First-principles data

crystal, space group, case, method, "electrical resistivity due to phonon scattering at 77 K in the Ziman approximation, using r2SCAN with any correction for spin-orbit interaction [uOhm cm]"
Th4C3Sb, R-3m, spin-orbit: if heavy, "the Boltzmann equation for a metal (r2SCAN, scaled by Ziman's formula, with PBEsol's spin-orbit correction)", 7.39
Cs2Au5In8, P3m1, spin-orbit: if heavy, "the Boltzmann equation for a metal (r2SCAN, scaled by Ziman's formula, with PBEsol's spin-orbit correction)", 7.96
HfAs, "R3m, #160", spin-orbit: if heavy, "the Boltzmann equation for a metal (r2SCAN, scaled by Ziman's formula, with PBEsol's spin-orbit correction)", 9.54
PtTe, R-3m, spin-orbit: if heavy, "the Boltzmann equation for a metal (r2SCAN, scaled by Ziman's formula, with PBEsol's spin-orbit correction)", 3.09